Simulation summary

At the HSE level, wurtz-stannite Cu2CdSiS4 shows a lowest formation energy of an AB + BA antisite defect pair of 0.40 eV. According to r²SCAN, ZnAlPSe (space group No. 160) has a lowest formation energy of an AB + BA antisite defect pair of 0.42 eV. According to r²SCAN, VNi15Ge4 (space group No. 123) has a lowest formation energy of an AB + BA antisite defect pair of 0.15 eV. At the r2SCAN+rVV10 level, Ge2Te2Se (space group No. 36) shows a lowest formation energy of an AB + BA antisite defect pair of 0.61 eV. At the r2SCAN+rVV10 level, Y4CuTe3 (space group No. 65) shows a lowest formation energy of an AB + BA antisite defect pair of -0.03 eV. At the r2SCAN+rVV10 level, Ga2SiTe (space group No. 122) shows a lowest formation energy of an AB + BA antisite defect pair of 0.66 eV. According to r²SCAN, CuGaTe2 (copper gallium ditelluride) (space group No. 115) (elements: metals) has a lowest formation energy of an AB + BA antisite defect pair of 0.66 eV. At the r²SCAN level, Ir2MnGa (space group No. 225) shows a lowest formation energy of an AB + BA antisite defect pair of 0.36 eV. At the r²SCAN level, MnGa2 (space group No. 123) shows a lowest formation energy of an AB + BA antisite defect pair of 1.50 eV. At the r2SCAN+rVV10 level, Ho2CdSb4 (space group No. 115) shows a lowest formation energy of an AB + BA antisite defect pair of 1.04 eV. According to r²SCAN, Hf6NiBi2 (space group No. 189) has a lowest formation energy of an AB + BA antisite defect pair of 2.42 eV. According to r²SCAN, BaCu2O2 (space group No. 141) has a lowest formation energy of an AB + BA antisite defect pair of 1.88 eV. According to HSE, Cu2InAlS4 (space group No. 82) has a lowest formation energy of an AB + BA antisite defect pair of 0.11 eV. According to r²SCAN, Mn3Co (space group No. 63) has a lowest formation energy of an AB + BA antisite defect pair of 0.27 eV. At the r²SCAN level, Ta2FeAl3 (space group No. 194) shows a lowest formation energy of an AB + BA antisite defect pair of 0.10 eV. According to r²SCAN, Pr4CuS3 (space group No. 166) (elements: metals) (remark: another defect is cheaper) has a lowest formation energy of an AB + BA antisite defect pair of 4.41 eV. According to r²SCAN, Zr2MnFe3 (space group No. 166) has a lowest formation energy of an AB + BA antisite defect pair of 0.10 eV. According to r²SCAN, Heusler ScNi2Al has a lowest formation energy of an AB + BA antisite defect pair of 1.16 eV. At the r²SCAN level, arsenopyrite-type RuSbTe (space group No. 14) (elements: metals) shows a lowest formation energy of an AB + BA antisite defect pair of 0.13 eV. At the r2SCAN+rVV10 level, Ca2MgBi2 (space group No. 36) (elements: metals) shows a lowest formation energy of an AB + BA antisite defect pair of 1.09 eV. At the r²SCAN level, Mg3Ir4Sn (space group No. 47) shows a lowest formation energy of an AB + BA antisite defect pair of -0.76 eV. At the r²SCAN level, Sc8RePt2 (space group No. 12) shows a lowest formation energy of an AB + BA antisite defect pair of 0.19 eV. According to r2SCAN+rVV10, SmInS3 (space group No. 26) has a lowest formation energy of an AB + BA antisite defect pair of 1.96 eV. At the r²SCAN level, FeGaAl (space group I4mm) (elements: metals) shows a lowest formation energy of an AB + BA antisite defect pair of 0.15 eV.